Calculated properties

Formula; Symmetry; Case; Method; Remark; Result
Mn2IrCo2AuAl2; P-4m2; -; PBEsol; -; magnetic moment 1.15 μB/atom
orthorhombic GaNiV4(010) surface; No. 65; 18.6 Å thick film; HSE12; doubtful: it includes the strain energy of another functional's geometry; surface energy 3.85 J/m2